First-principles data

intermetallic RhCo in P-6m2 / DFT (PBE) / polycrystalline transverse sound velocity 3.260 km s⁻¹ / elastic Debye temperature θD 462.0 K
intermetallic Mg2Bi in P6/mmm / DFT (PBE) / volume per atom 26.4 A^3/atom
intermetallic Cd3Ga5 in Pmm2 / PBE+D3(BJ) / density of states N(E) averaged over approximately EF ± 0.2 eV 0.352 states/eV per atom
InSe (indium selenide), nanosheet, εxx = +4%, other strain components zero, x ∥ shortest lattice vector / DFT (PBE) / effective mass of electrons 0.39 m_0